Simulation summary

Formula & Space group & System & Functional & Remark & Result \\
\hline
amorphous oxide of Ga and Zn in the atomic ratio 1:2 & - & Zn atom (bonded to 2 O and 1 H; to 4 O without the defect; 1.64 Å from the defect) at interstitial H (charge -1; as H on metal; nearest metals Zn at 1.6 Å, Zn at 1.6 Å, Zn at 2.6 Å, Zn at 2.8 Å and Zn at 3.5 Å) & LAK on r²SCAN geometries & such values missed their lab check; a learned potential made the glass; usually not the lowest form at this charge; includes a lasting rearrangement of the glass & ⁶⁷Zn quadrupolar coupling constant C_Q 57.6 MHz \\
LiNbO3 (LN) & R3c, rhombohedral & structure type LiNbO3, compressive load ∥ [10-10], other σij = 0 & r²SCAN & - & Young's modulus E in the linear elastic regime 176 GPa \\
2H-tungsten diselenide & - & H_i defect & r²SCAN+rVV10 & - & r_min(H–W), charge state q = 0 1.88 Å; r_min(H–W), charge state q = -1 1.81 Å \\
F-covered Mo(100) at a coverage of 15.2 F atoms/nm², starting from the clean surface & - & simulation cell with a 0.79 nm² cross-section parallel to the surface & r²SCAN+rVV10 & r2SCAN+rVV10's magnetism here may be an artefact & broken back-bond count per simulation cell 0.0 \\
monoclinic zirconium dioxide & P2_1/c, monoclinic & Zr_i defect, charge +2, atom: O with 4 Zr at 2.12 to 2.23 Å, 2.1 Å from the defect & PBEsol ΔSCF on r²SCAN geometries & such values missed their lab check & O 1s core-level shift relative to the same site in the perfect crystal 0.77 eV; O 1s core-level binding energy shift relative to the average over O sites in the perfect crystal 0.55 eV \\
amorphous SiO2 with 4.1 F per nm² & - & ligand transfer F* + Hacac → acac* + HF, which hands acac to a top Si atom (originally bonded to 3 O and 1 F), 1.45 nm² cell & r²SCAN+rVV10 & one patch of a glass that a learned potential made & Bader charge of the reacting Si atom in the activated complex 3.36 e; Bader charge of the reacting F atom in the activated complex -0.80 e; Bader charge of the reacting H atom in the activated complex 0.70 e \\
free pair of neutral sulfur and palladium atoms & - & lowest-lying state found, measured from the free-atom dissociation limit & scalar-relativistic MP2 & not checked against measurements & E_int at R = 0.6 Å 770.7 eV; E_int at R = 0.7 Å 468.8 eV; E_int at R = 0.8 Å 285.1 eV; E_int at R = 0.9 Å 169.8 eV; E_int at R = 1 Å 101.8 eV; E_int at R = 1.1 Å 61.76 eV \\
reactant complex of the gas-phase reaction HfCpCl3 + SiH(NH2)3 → HfHCl3 + Si(NH2)3(cyclo[CHCHCHCHCH]) & - & singlet; second reactant: a molecular model of a hydride on nitride; surface modeled: silicon nitride & ωB97M-V//ωB97X-D3(BJ) & not checked against measurements & enthalpy at 298 K with respect to the infinitely separated reactants -69.0 kJ/mol \\
surface reaction CH3CH2CH2(a) → CH3CH2CH(a) + H(a) on the N termination of ε-TaN(10-11) & - & - & optB88-vdW//rev-vdW-DF2 & not checked against measurements & reaction energy with each species adsorbed separately -0.55 eV \\
S at the Σ5 (001) twist grain boundary in fcc Rh & - & substituting for Rh, 1.38 solute atoms per nm² & PBEsol + Landauer transport & the same calculation in r2SCAN missed its lab check on pure metals' clean boundaries; may not be converged & RA_doped − RA_clean 0.059 fΩ m²; RA product 0.480 fΩ m²; average reflection probability R 53.2 %; Landauer conductance per unit cross-sectional area 1.108 ×10¹⁵ S/m² \\
NH2/NH-terminated β-Si3N4(0001) (6.0 NH2 nm⁻², 6.0 NH nm⁻²) & - & band of the wag of CH2 bonded to C and N (mixed with the umbrella of CH3 bonded to C; 2 modes per cell) at the reacting site after the step N-H* + Hf(NEtMe)4 → N-Hf(NEtMe)3* + HNEtMe, cell covering 1.5 square nanometres & rev-vdW-DF2 & not checked against measurements; the product may have lower forms & integrated IR absorption intensity per cell, polarised along the surface normal 2.5 km/mol \\
titanium interstitial in amorphous Ru80P20 & - & atom relaxed after insertion at the largest voids, unweighted mean over sites & r²SCAN & a learned potential made the glass & Bader effective charge of Ti at the easiest hop's saddle, positive for electron loss 1.42 e; Bader volume of Ti at the saddle point of the lowest-barrier hop 8.8 Å^3; magnetic moment of Ti at the saddle point of the lowest-barrier hop 0.0 μ_B; minimum Ti–neighbour separation at the saddle point of the most facile hop 2.40 Å \\
Ru (ruthenium metal) & P6_3/mmc, hexagonal & F_i defect, most favorable position, F 4-fold coordinated by Ru, with respect to F in gaseous F2 & r²SCAN & not checked against measurements & E_sol (no ZPE) 3.12 eV; ZPE-corrected solution energy 3.19 eV \\
zinc-blende GaP & F-43m & vacancy of Ga next to a vacancy of P, charge -3, spin 1/2, about Cs symmetry, nucleus: Ga with 4 P at 2.35 to 2.37 Å, 3.95 Å from the atom with the most spin, mean of 2 alike & PBEsol on HSE06 geometries & the isotropic part lacks core polarization & ⁶⁹Ga isotropic hyperfine coupling 160 MHz; axial hyperfine coupling constant b of ⁶⁹Ga (with A∥ = a + 2b) 4.94 MHz \\
ZnInGaO4 (indium gallium zinc oxide) & R3m, rhombohedral & O vacancy, ordered model, O site with 1 Ga and 3 In nearest neighbors, neutral defect density 1e20 cm⁻³ & r²SCAN + T-matrix and Boltzmann transport & this method missed its lab check; the real, disordered material conducts heat much less well; a lower structure may have been missed; this charge state may not be the stable one & mode-averaged phonon-defect scattering rate at ν = 0.5 THz 0.074 ns⁻¹; mode-averaged phonon-defect scattering rate at ν = 1 THz 1.3 ns⁻¹; mode-averaged phonon-defect scattering rate at ν = 1.5 THz 9.8 ns⁻¹; mode-averaged phonon-defect scattering rate at ν = 2 THz 120 ns⁻¹; mode-averaged phonon-defect scattering rate at ν = 3 THz 64 ns⁻¹; mode-averaged phonon-defect scattering rate at ν = 4 THz 83 ns⁻¹ \\
reaction Al(dmap)(CH3)* → Al(dmap)* + CH3* on Al-terminated θ-CuAl2(001) & - & dmap: 1-dimethylamino-2-propoxide & harmonic transition-state theory on RPBE//rev-vdW-DF2 & - & log10 of the forward rate constant in s⁻¹ at 200 °C 4.9; log10 of the forward rate constant in s⁻¹ at 300 °C 6.1; log10 of the forward rate constant in s⁻¹ at 400 °C 7.0; log10 of the site-normalized backward rate constant in s⁻¹ at unit coverages, 300 °C 7.3 \\
reaction SnCl2(OH)2(g) → SnCl2(OH)(g) + OH(g) & - & - & PBE0-D3(BJ)//ωB97X-D3(BJ) & not checked against measurements & bond dissociation energy (BDE) at 0 K 3.49 eV \\
monoclinic HfO2 & P21/c & Ni on Hf's site, charge +2, spin 1, about C1 symmetry, nucleus: Ni with 6 O at 1.84 to 2.01 Å, part of the defect, 1.94 Å from the atom with the most spin & DD-PBE0 on HSE06 geometries & transition-metal guests' couplings missed their lab check; a lower, rearranged state exists; much of the isotropic part may be the PAW potential's error; the orbital term is left out, and may be large & ⁶¹Ni isotropic hyperfine coupling constant a_iso 8.45 MHz \\
the reaction 3 RhH(PF3)4(g) + 4 SiH4(g) → Rh3Si4(s) + 12 PF3(g) + 19/2 H2(g) & - & - & optB88-vdW//rev-vdW-DF2 & this method missed its lab check, putting depositions too far uphill & reaction energy (electronic) 0.50 eV; ΔG at 200 °C with each gas at 1 bar -9.99 eV; ΔG at 300 °C with each gas at 1 bar -11.95 eV; ΔG at 400 °C with each gas at 1 bar -13.91 eV \\
a-InGaZnO (In:Ga:Zn = 3:1:1) & - & Ga atom (with a share of the trapped electrons; neighbours O at 1.92, 1.93 and 1.99 Å; nearest metal In at 2.96 Å; 1.58 Å from the defect) at an O vacancy (charge 0; the missing O was bonded to 2 In and 1 Ga; nearest metals Ga at 1.6 Å, In at 1.9 Å, In at 2.6 Å, In at 3.5 Å and In at 3.7 Å) & HSE06 on r²SCAN geometries & such values missed their lab check; a learned potential made the glass; it may ionize in a larger cell & ⁷¹Ga NMR quadrupolar coupling parameter C_Q 14.5 MHz; asymmetry parameter η of the electric field gradient tensor 0.70 \\
the reaction Al(CH3CH(CH2)CH3)* + H* → Al* + CH3CH(CH3)CH3* on Al-terminated Al3Ti(110) & - & - & harmonic transition-state theory on rev-vdW-DF2 & this method missed its lab check on barriers & log10 of the forward rate constant in site⁻¹ s⁻¹ at 200 °C and unit coverages -5.2; log10 of the forward rate constant in site⁻¹ s⁻¹ at 300 °C and unit coverages -1.9; log10 of the forward rate constant in site⁻¹ s⁻¹ at 400 °C and unit coverages 0.3; log10 of the site-normalized backward rate constant in s⁻¹ at unit coverages, 300 °C -2.5 \\
free pair of neutral chlorine and mercury atoms & - & lowest-lying state found, measured from the free-atom dissociation limit & scalar-relativistic CCSD(T) & not checked against measurements & E_int at R = 1.6 Å 10.71 eV; E_int at R = 1.8 Å 3.416 eV; E_int at R = 2 Å 0.370 eV; E_int at R = 2.2 Å -0.711 eV \\
bare (010) surface plane of NiSi (Pnma indexing, shortest cell edge along b) & - & aniline adsorbed, cell footprint 1.13 nm² & r²SCAN+rVV10 & the slab has a lower form & dipole moment change per cell upon adsorption (positive end outward = positive) 0.70 e Å; Φ(with adsorbate) − Φ(without adsorbate) -1.11 eV; ΔZPE for adsorption 0.02 eV; adsorption entropy ΔS_ads at 250 °C and 1 bar, harmonic approximation -229 J/(mol K) \\
Si & Fd-3m & ordered alloy with As on 1 of 8 Si sites, neutral Si7As cell of symmetry P-43m, in tension along [111], other stresses relaxed & r²SCAN & - & shortest interatomic distance d(Si–As) at the highest stress for pairs that were neighbours before straining 2.4 Å; largest separation of initially neighbouring silicon and arsenic atoms at the highest stress reached 3.24 Å; d_min(Si–Si) at peak stress (neighbor pairs of the unstrained lattice) 2.31 Å; maximum Si-Si distance at maximum stress among pairs that are neighbors at zero strain 2.79 Å \\